Computed values

SnGe4SiN8 (space group R3m) / DFT (LDA) / hole effective mass (harmonic mean over directions) 0.820 m0
SnHgBa2H8 (space group P4mm, no. 99) / PBE+D3(BJ) / V/N 14.1 Å3/atom